compound & symmetry & system & theory & remark & ΔE_sub [eV] \\
\hline
rhombohedral moly disulfide & - & Si incorporated on the Mo sublattice (Si_Mo), 1 in 12 & optB88-vdW & doubtful: it includes the strain energy of another functional's geometry & 4.21 \\
ordered YSc1.5Al0.5N3 & C2 & Zr incorporated on the Sc sublattice (Zr_Sc) (site 2 of 3), 1 in 12 & r2SCAN+SOC & - & 0.02 \\
TaRu2In & P4/mmm & Pb substituting for In, 1 in 8 & DFT-HSE06 & doubtful: it includes the strain energy of another functional's geometry & 2.04 \\
ordered Sn0.5Ge0.5Se0.75Te0.25 & Pm & I incorporated on the Te sublattice (I_Te) (3-fold site), 1 in 4 & DFT (LDA) & doubtful: it includes the strain energy of another functional's geometry & -0.30 \\
La2CuO4 & Cmce & P substituting for O (6-fold site), 1 in 16 & DFT-HSE06 & - & 4.17 \\
Al3In4As2Sb5 & Cm & Zn incorporated on the Al sublattice (Zn_Al) (next to 4 Sb), 1 in 9 & MACE-MPA-0 (machine-learned potential) & - & 0.19 \\
ZnRhSb & F-43m & Bi incorporated on the Sb sublattice (Bi_Sb), 1 in 8 & DFT-HSE06 & - & 0.67 \\
ordered Cd0.6Hg0.4Te & Cm & S incorporated on the Te sublattice (S_Te) (next to 4 Cd), 1 in 15 & vdW-DF2 & doubtful: it includes the strain energy of another functional's geometry & -0.40 \\
Al3Cu2 & P-3m1 & Zn incorporated on the Al sublattice (Zn_Al) (6-fold site), 1 in 18 & r2SCAN+SOC & - & -0.10 \\
FeSc2Si2 & C2/m & Pb incorporated on the Si sublattice (Pb_Si) (3-fold site), 1 in 12 & DFT-HSE06 & - & 2.79 \\
HfTiP & P31m & Sc substituting for Hf, 1 in 9 & DFT-r2SCAN & - & -0.27 \\
M'-type lutetium orthotantalate & - & vanadium incorporated on the Ta sublattice, 1 in 4 & DFT-HSE06 & doubtful: it includes the strain energy of another functional's geometry & 2.33 \\